{"compound": "Ta4RuS8", "space_group": "P-3m1, trigonal", "system": "(0001) in-plane biaxial strain of +3%", "method": "PBE+D3(BJ)", "(0001) out-of-plane strain [%]": -1.381}
{"compound": "HfZrCrN3", "space_group": "Imm2, orthorhombic", "method": "MACE-MPA-0 (machine-learned potential)", "atomic volume [Å3/atom]": 10.9}
{"compound": "TaTe2", "system": "2D form", "method": "SCAN", "vacuum work function [eV]": 4.52}
{"compound": "Sr4Sn3", "space_group": "I-43d", "method": "GGA-PBE", "remark": "without LO-TO splitting", "ω_max(Γ) [cm^-1]": 111}